DFT results

LiInSe2 (LISe) [R-3m, No. 166] by r2SCAN meta-GGA → EFG Vzz (Li) 0.01 ×10²¹ V/m², Li quadrupolar asymmetry parameter ηQ 0.00, magnitude of the Li quadrupole coupling constant 0.010 MHz, highest zero-field quadrupole resonance frequency of the Li nuclei 0.005 MHz, EFG Vzz (In) 0.21 ×10²¹ V/m², In quadrupolar asymmetry parameter ηQ 0.00
BaCaZn10 [Pmmm, No. 47] by r2SCAN meta-GGA → EFG Vzz (Ba) 5.30 ×10²¹ V/m², Ba quadrupolar asymmetry parameter ηQ 0.16, magnitude of the Ba quadrupole coupling constant 30.3 MHz, highest zero-field quadrupole resonance frequency of the Ba nuclei 15.2 MHz, EFG Vzz (Ca) -0.66 ×10²¹ V/m², Ca quadrupolar asymmetry parameter ηQ 0.92
CsRb2Sb2Cl9 [P-3m1, No. 164] by r2SCAN+rVV10 → EFG Vzz (Cs) 0.75 ×10²¹ V/m², Cs quadrupolar asymmetry parameter ηQ 0.00, magnitude of the Cs quadrupole coupling constant 0.062 MHz, highest zero-field quadrupole resonance frequency of the Cs nuclei 0.013 MHz, EFG Vzz (Rb) -0.21 ×10²¹ V/m², Rb quadrupolar asymmetry parameter ηQ 0.00
Tb2RuB6 [Pbam, No. 55] by r2SCAN meta-GGA → EFG Vzz (Ru) -3.10 ×10²¹ V/m², Ru quadrupolar asymmetry parameter ηQ 0.28, magnitude of the Ru quadrupole coupling constant 34.5 MHz, highest zero-field quadrupole resonance frequency of the Ru nuclei 10.2 MHz